Computed values

PBE0-D3(BJ)/SMD//B3LYP-D4 run on Ge–Si bond-breaking reaction in the etching of SiGe by aqueous OH⁻ with N(CH3)4⁺, modeled by the Ge(SiH3)3-SiH3 cluster, microsolvated by 3 additional H2O, c(preassociated etchant) = 1 mol/L, direct path without an adduct (remark: this method missed its lab check; the change with temperature is unreliable; ωB97M-V's barriers for Ge and SiGe are far above those from measured etch rates) finished: log10 of the Eyring rate per bond in s⁻¹ (80 °C, 1 mol/L of preassociated etchant) = -7.1
DD-PBE0 on HSE06 geometries run on wurtzite AlN (P63mc), Zn on Al's site next to Zr on Al's site, charge -1, spin 1/2, about Cs symmetry, nucleus: Zn with 4 N at 1.99 to 2.06 Å, part of the defect, 2.87 Å from the atom with the most spin finished: net spin on the atom (in its Voronoi cell) = 0.020 electrons
HSE06 on r²SCAN geometries run on Si (#227), Mn substituting for Si at the interstitial-type Frank partial, Burgers vector 1/3⟨111⟩, line along ⟨110⟩, fault plane (111), core structure: 5/7 ring, with every atom fourfold, one defect per 15.4 Å of line (remark: the same calculation in r2SCAN missed its lab check) finished: binding energy to the dislocation (positive if they attract, charge 0) = 2.14 eV, binding energy to the dislocation (positive if they attract, charge -1) = 2.07 eV
r²SCAN+rVV10//rev-vdW-DF2 run on reaction of adsorbed BH3 with adsorbed Cl to give adsorbed BH2 and adsorbed HCl on Ru(0001) pre-covered with 5.9 Cl atoms per nm², slab cell with a surface area of 1.02 nm² (remark: not checked against measurements) finished: reaction energy (each species adsorbed separately) = 0.72 eV
HISS run on N on C's site near the interface of nitrided SiO2 on the polar faces of 4H-SiC, 3.8 Å into the 4H-SiC from interface 1 (4H-SiC Si face (0001), SiO2 nitrided) (remark: one site in one model; one charge is only metastable; the same calculation in HSE06 missed its lab check) finished: transition level above valence band of 4H-SiC (+1/0) = 3.89 eV
r²SCAN on r²SCAN+rVV10 geometries run on α-quartz SiO2(0001) with Si–O–Si bridges closing the surface and no hydroxyls, C atom (bonded to 3 H and Al; one of 2 alike) of intact adsorbed AlMe2Cl, surface concentration Γ = 0.70 nm⁻² finished: Bader charge of C (ground state) = -0.70 e, Bader charge of C (with the core hole, counting its charge) = -1.37 e, adsorbate's gain of Bader electrons with the core hole (which overstates the charge transfer) = 0.05
ωB97M-V/C-PCM//B3LYP-D4 run on the aqueous cleavage of the Si-N bond of Si(NH2)(OH)2-NHSiH3 (a cluster model of silicon nitride) by OH⁻ with N(CH3)4⁺, 3 further explicit waters, etchant at 1 mol/L, its parts already together, associative path (remark: this method missed its lab check; the change with temperature is unreliable; probably overstates the barrier, as another protonated group would leave first; ωB97M-V's Si-N barriers are far below those from measured etch rates) finished: log10 of the Eyring rate per bond in s⁻¹ (80 °C, 1 mol/L of preassociated etchant) = 2.7
TASK run on interstitial H atom close to the interface of amorphous HfO2 with single-layer MoS2, on the a-HfO2 side, 0.5 Å from interface 2, bonds: 1 O at charge +1, 1 S at charge -1 (remark: one site in one model; one charge is only metastable; the same calculation in HSE06 missed its lab check) finished: transition level above valence band of monolayer MoS2 (+1/-1) = 2.88 eV
r²SCAN+rVV10 run on bare GaN(11-20), neutral As atom on N's site, in-plane supercell area 1.14 nm² (remark: this method missed its lab check) finished: segregation energy from the fifth atomic layer to the top atomic layer (negative if favourable) = -3.50 eV, segregation energy from the fifth atomic layer to the second atomic layer (negative if favourable) = -0.60 eV, segregation energy from the fifth atomic layer to the third atomic layer (negative if favourable) = -0.31 eV, segregation energy from the fifth atomic layer to the fourth atomic layer (negative if favourable) = -0.08 eV
HSE run on rutile SnO2 (#136), migration of the platinum interstitial, path: the lowest for long-range travel along one line, charge +2 (remark: not checked against measurements) finished: migration barrier = 1.08 eV, migration volume (positive if pressure raises the barrier) = -0.1 Å³, slope of the migration barrier with tensile biaxial strain in the (001) plane = -27 meV/%, slope of the migration barrier with tensile strain under uniaxial stress along [100] = -6 meV/%
GGA-PBEsol run on tetragonal P42/nmc ZrO2 with Sn substituting 6.25% of the cations, εxx = εyy = -2% referred to the polar phase's (001) plane, this phase's own lowest-energy orientation, one SQS realization, Zr30Sn2O64 (remark: the same calculation in r2SCAN+rVV10 missed its lab check) finished: mean static permittivity (at fixed strain) = 58.2, static permittivity normal to the film (at fixed strain, with its fourfold axis along the film's normal) = 24.9, lowest principal static permittivity (at fixed strain) = 24.2, middle principal static permittivity (at fixed strain) = 66.9, highest principal static permittivity (at fixed strain) = 83.5
PBE0-D3(BJ)/SMD//B3LYP-D4 run on the aqueous cleavage of the Ta-O bond of TaO(OH)2-OTaO(OH)2 (a cluster model of Ta2O5) by HF2⁻, 4 further explicit waters, etchant at 1 mol/L, a path on which the metal first binds the new group (remark: this method missed its lab check; the metal has fewer neighbors than in many solids, so may react far more easily than its film; the metal may hold too few waters; ωB97M-V's barriers on metals are below measured ones; forms with a further bridge, which can be much lower, were left out) finished: Gibbs energy barrier at 25 °C (largest rise from the reactants or any minimum reached first) = 51.6 kJ/mol, log10 of the Eyring rate per bond in s⁻¹ (25 °C, 1 mol/L of etchant) = 3.7
harmonic transition-state theory on rev-vdW-DF2 run on the reaction Ni(tmeda)Cl* → Ni(tmeda)* + Cl* on Ni(111), tmeda: tetramethylethylenediamine (remark: this method missed its lab check on barriers) finished: log10 of the forward rate constant in s⁻¹ (200 °C) = 12.0, log10 of the forward rate constant in s⁻¹ (300 °C) = 12.1, log10 of the forward rate constant in s⁻¹ (400 °C) = 12.1, log10 of the backward rate constant in s⁻¹ (300 °C, per site at unit coverages) = 10.3
PBE0-D3(BJ)/SMD//B3LYP-D4 run on the aqueous cleavage of the In-O bond of In(OH)2(H2O)-OSi(OH)3 (a cluster model of a silicate of In) by HF with H3O⁺, 3 further explicit waters, etchant at 1 mol/L, its parts already together, a path on which the metal first binds the new group (remark: this method missed its lab check; the metal has fewer neighbors than in many solids, so may react far more easily than its film; the metal may hold too few waters; ωB97M-V's barriers on metals are below measured ones; forms with a further bridge, which can be much lower, were left out) finished: Gibbs energy barrier at 25 °C (largest rise from the reactants or any minimum reached first) = 47.3 kJ/mol, log10 of the Eyring rate per bond in s⁻¹ (25 °C, 1 mol/L of preassociated etchant) = 4.5
r²SCAN run on N on O's site in amorphous In-Ga-Zn oxide (In:Ga:Zn = 2:1:3), charge +1, as N bonded to an O, with O bonded to In at 2.18 Å, In at 2.60 Å, and N bonded to Ga at 1.91 Å, Zn at 1.94 Å, Ga at 1.98 Å (remark: a learned potential made the glass) finished: O-N bond length = 1.488 Å, highest harmonic wavenumber of the defect's atoms, with the host held = 853 cm-1, Bader charge of that O = -0.87 e, Bader charge of that N = -0.95 e
ωB97M-V//ωB97X-D3(BJ) run on gas-phase dissociation PdMe2(PMe3)⁺ (rearranged) → PdMe2⁺ + PMe3 (remark: not checked against measurements) finished: dissociation energy at 0 K = 4.03 eV
RPBE on rescaled rev-vdW-DF2 geometries run on single Sn-for-Si substitution in the surface plane of Ti5Si3(0001) with mixed Si/Ti termination (remark: the same calculation in rev-vdW-DF2 missed its lab check on pure metals) finished: substitution energy (Sn taken from solid α-Sn, Si returned to solid Si) = 0.38 eV, segregation energy (from the like site 5.1 Å deep, negative if this site is favored) = -1.21 eV
HSE06 ΔSCF on r²SCAN+rVV10 geometries run on am-Al2O3 with a surface OH concentration of 7.2 per nm², C atom (bonded to 3 H and C; 5.3 Å above the adsorbate-free surface's top heavy atom; one of 3 alike) of intact adsorbed Zr(NEtMe)4, surface concentration Γ = 0.45 nm⁻² (remark: its lab check passed, but had no case like this; one small patch, and a learned potential made the glass; the surface is metastable, as it has a lower form; at best metastable, as a reacted form is lower; a bond of the surface opens) finished: core-level C 1s binding energy (from the vacuum level of the adsorbate-free surface, calibrated to one measured line) = 290.21 eV
r²SCAN molecular dynamics run on bare bixbyite In2O3(111), recoil ejection of O from the surface, PKA: O with 4 O–In bonds to the surface, depth from topmost atom: 1.36 Å, E_PKA = 7.58 eV, direction: outward normal, cell: 1.78 nm², temperature: 0 K, one trajectory finished: gain in potential energy (at 64.09 fs) = 6.19 eV, gain in potential energy (at 81.71 fs) = 6.36 eV
HSE06-D3(BJ)//r²SCAN+rVV10 run on unpassivated CuO(111) surface, reaction CuCl2(PMe3)2* + 2 H* (on O) → Cu vacancy holding 2 H + CuCl2(PMe3)2(g) at a top Cu atom (originally bonded to 3 O), 1.39 nm² slab cell (remark: not checked against measurements; a state is an ion pair, not a neutral adsorbed molecule; a state may be metastable; an electron also moves, which the equation doesn't show; another spin state is close in energy; r2SCAN+rVV10 distorts this crystal's cell) finished: desorption energy of the etch product = 2.20 eV
r²SCAN run on AlP (F-43m) at a substitutional Be doping level of 7.6×10²⁰ cm⁻³ (Al-site dopant fraction x = 3.12%), periodic neutral impurities, r2SCAN lattice of the undoped host, spin-orbit coupling neglected (remark: the same calculation in HSE06 missed its lab check) finished: optical effective mass of the holes = 0.646 m_e, unscreened plasma energy = 1.27 eV
PBEsol ΔSCF on r²SCAN geometries run on HfZrO4 (Pc), Ga on Hf's site next to W on Hf's site, polar orthorhombic phase, Hf and Zr in alternate (001) planes, charge +1, atom: W with 7 O at 1.84 to 2.23 Å, part of the defect (remark: such values missed their lab check, which had only other elements) finished: core-level W 4f binding-energy shift (relative to W on Hf's site at charge +2) = -0.28 eV
r²SCAN ΔSCF run on amorphous In-Ga-O with In:Ga = 2:1, In atom (with a share of the trapped electrons; neighbours O at 2.17, 2.23, 2.31 and 2.34 Å; nearest metal Ga at 2.76 Å; 1.94 Å from the defect) at an O vacancy holding one H (charge -1; as H on metal; the missing O was bonded to 1 In and 2 Ga; nearest metals Ga at 1.7 Å, Ga at 1.9 Å, In at 1.9 Å, In at 3.2 Å and In at 3.3 Å) (remark: not checked against measurements; a learned potential made the glass; it may ionize in a larger cell; metals trap two of the electrons, and in HSE06 such forms are almost never as stable as charge +1; without the cell's charged background, about 0.2 eV higher per unit of positive charge) finished: core-level In 3d binding-energy shift (relative to its element's mean in the defect-free film) = -0.21 eV
r²SCAN run on h-BN (#194), boron antisite on the nitrogen site next to an oxygen substitutional on nitrogen (B_N–O_N), at the experimental lattice parameters, charge state -1 (remark: such values missed their lab check, which had only other elements) finished: initial-state B 1s binding-energy shift from the perfect crystal (one atom 2.7 Å from the defect's centre, the highest in value of 3 sorts there) = 0.78 eV
rev-vdW-DF2 with HSE06 band edges run on rhombohedral BaTiO3 (R3m), Sn on Ti's site, with the pure elements as reservoirs (remark: not checked against measurements) finished: formation energy with Fermi level in mid gap = 4.76 eV, most stable charge with Fermi level in mid gap = 0.00 e
r²SCAN run on amorphous Ga-Zn oxide (Ga:Zn = 5:1), Ga atom (neighbours O at 1.84, 1.84, 1.87 and 1.87 Å; nearest metal Ga at 2.92 Å; 2.0 Å from the defect) at an O vacancy (charge +2; the missing O was bonded to 3 Ga; nearest metals Ga at 1.8 Å, Ga at 2.0 Å, Ga at 2.4 Å, Ga at 3.2 Å and Ga at 3.2 Å) (remark: such values missed their lab check; a learned potential made the glass) finished: quadrupole coupling C_Q of ⁷¹Ga = 27.5 MHz, field-gradient asymmetry η = 0.27
RPBE//rev-vdW-DF2 run on CH3F_ads on iridium (100) (remark: the same calculation in rev-vdW-DF2 missed its lab check) finished: adsorption energy (negative if bound) = 0.13 eV, formation energy (against CH4(g), HF(g) and H2(g)) = 1.34 eV
transition-state theory on r²SCAN+rVV10 run on clean adatom-covered Ge(111)-(2×2) surface, reaction PH2C(CH3)3(g) → PH2* + C(CH3)3* (dissociative adsorption; PH2 goes to the Ge rest atom and C(CH3)3 to the Ge adatom) at an adatom and the nearest rest atom (bare Ge and bare Ge), in-plane supercell area 1.66 nm² (remark: this method missed its lab check on barriers) finished: log10 of the rate constant of crossing the barrier in s⁻¹ (from the adsorbed state, 300 °C) = -0.1, log10 of the rate constant of crossing the barrier in s⁻¹ (from the adsorbed state, 400 °C) = 1.8, log10 of the rate constant of crossing the barrier in s⁻¹ (from the adsorbed state, 500 °C) = 3.2
transition-state theory on HSE06-D3(BJ)//r²SCAN+rVV10 with a CCSD(T) cluster correction run on β-Si3N4(10-10) with 4.5 NH2 and 4.5 NH per nm², etch step (*N)3SiF + HCl(g) → (*N)2SiClF + *NH (HCl breaking the Si-N back bond), 1.32 nm² cell (remark: r2SCAN+rVV10 missed its lab check on barriers; a higher saddle may lie on the way) finished: log10 of the rate of crossing the barrier in s⁻¹ (from the gas at 1 Torr, per free site, 250 °C) = -9.3, log10 of the rate of crossing the barrier in s⁻¹ (from the gas at 1 Torr, per free site, 600 °C) = -4.7
ωB97X-D3(BJ) run on transition state for the gas-phase protolysis reaction SiH2INH2 + NH3 → SiH2(NH2)2 + HI, singlet pathway, elementary step 2 of 2 finished: H-I distance (bond that the reaction forms) = 1.73 Å, H-I Mayer bond order (bond that the reaction forms) = 0.79
PBE0-D3(BJ)//ωB97X-D3(BJ) run on the gas-phase dissociative ionization e⁻ + Pt(CO)2(NCMe) → Pt(CO)2 + MeCN⁺ + 2 e⁻, NCMe: acetonitrile (remark: not checked against measurements) finished: thermochemical threshold energy at 0 K = 12.33 eV
RPBE//r²SCAN+rVV10 run on α-AlF3(11-20), ligand transfer F* + SiCl4 → Cl* + SiFCl3, which hands Cl to a top Al atom (originally bonded to 5 F), 1.39 nm² cell (remark: r2SCAN+rVV10 missed its lab check on barriers) finished: activation barrier (from the adsorbed state) = 0.68 eV, transition-state energy (relative to the separated reactants) = 1.07 eV, reverse barrier (from the adsorbed products) = 0.60 eV